Simulation summary

Formula  Symmetry  Functional  Bader partial charge averaged over Ti sites [e]  Bader partial charge averaged over Fe sites [e]  Bader partial charge averaged over Ge sites [e]
TiFeGe2  Pbam  DFT-r2SCAN  1.33  0.03  -0.68